a stepped Rh(100) surface with a single Mn adatom at a close-packed step was studied in PBEsol (remark: the same calculation in r2SCAN+rVV10 missed its lab check on barriers), where its hopping barrier on the upper terrace equals 0.726 eV, its hopping barrier along the step's foot equals 0.535 eV, its barrier for descending the step by a hop, from its upper edge equals 1.116 eV, its Ehrlich-Schwoebel barrier by a hop (descent saddle less terrace saddle) equals 0.479 eV, its barrier for descending the step by exchange, from its upper edge equals 1.147 eV and its Ehrlich-Schwoebel barrier by exchange (descent saddle less terrace saddle) equals 0.510 eV. Within RPBE, a single Fe adatom at an A step (with a square microfacet) of Co(0001) (remark: the same calculation in r2SCAN+rVV10 missed its lab check on barriers) is found to have a hopping barrier on the upper terrace of 0.113 eV, a hopping barrier along the step's foot of 0.265 eV, a barrier for descending the step by a hop, from its upper edge of 0.688 eV, a Ehrlich-Schwoebel barrier by a hop (descent saddle less terrace saddle) of 0.741 eV, a barrier for descending the step by exchange, from its upper edge of 0.401 eV and a Ehrlich-Schwoebel barrier by exchange (descent saddle less terrace saddle) of 0.455 eV. Within r2SCAN+rVV10, a single Fe adatom at an A step (with a square microfacet) of Pt(111) (remark: this method missed its lab check on barriers; the slab's magnetism may be an artefact) is found to have a hopping barrier on the upper terrace of 0.202 eV, a hopping barrier along the step's foot of 0.792 eV, a barrier for descending the step by a hop, from its upper edge of 0.591 eV, a Ehrlich-Schwoebel barrier by a hop (descent saddle less terrace saddle) of 0.347 eV, a barrier for descending the step by exchange, from its upper edge of 0.343 eV and a Ehrlich-Schwoebel barrier by exchange (descent saddle less terrace saddle) of 0.099 eV. Within r2SCAN+rVV10, a single Fe adatom at an A step (with a square microfacet) of Ru(0001) (remark: this method missed its lab check on barriers; the slab's magnetism may be an artefact) is found to have a hopping barrier on the upper terrace of 0.229 eV, a hopping barrier along the step's foot of 0.649 eV, a barrier for descending the step by a hop, from its upper edge of 0.616 eV, a Ehrlich-Schwoebel barrier by a hop (descent saddle less terrace saddle) of 0.653 eV, a barrier for descending the step by exchange, from its upper edge of 0.653 eV and a Ehrlich-Schwoebel barrier by exchange (descent saddle less terrace saddle) of 0.689 eV. a single In adatom at an A step (with a square microfacet) of Cu(111) was studied in RPBE (remark: the same calculation in r2SCAN+rVV10 missed its lab check on barriers), where its hopping barrier on the upper terrace equals 0.022 eV, its hopping barrier along the step's foot equals 0.108 eV, its barrier for descending the step by a hop, from its upper edge equals 0.211 eV, its Ehrlich-Schwoebel barrier by a hop (descent saddle less terrace saddle) equals 0.189 eV, its barrier for descending the step by exchange, from its upper edge equals 0.401 eV and its Ehrlich-Schwoebel barrier by exchange (descent saddle less terrace saddle) equals 0.380 eV. Sb/Al(111) (single adatom, B step, triangular microfacet) was studied in PBEsol (remark: the same calculation in r2SCAN+rVV10 missed its lab check on barriers), where its hopping barrier on the upper terrace equals 0.185 eV, its hopping barrier along the step's foot equals 0.563 eV, its barrier for descending the step by a hop, from its upper edge equals 0.437 eV and its Ehrlich-Schwoebel barrier by a hop (descent saddle less terrace saddle) equals 0.105 eV. a stepped Ir(100) surface with a single Hf adatom at a close-packed step was studied in PBEsol (remark: the same calculation in r2SCAN+rVV10 missed its lab check on barriers), where its hopping barrier on the upper terrace equals 1.214 eV, its hopping barrier along the step's foot equals 0.732 eV, its barrier for descending the step by a hop, from its upper edge equals 1.969 eV, its Ehrlich-Schwoebel barrier by a hop (descent saddle less terrace saddle) equals 0.912 eV, its barrier for descending the step by exchange, from its upper edge equals 1.657 eV and its Ehrlich-Schwoebel barrier by exchange (descent saddle less terrace saddle) equals 0.601 eV.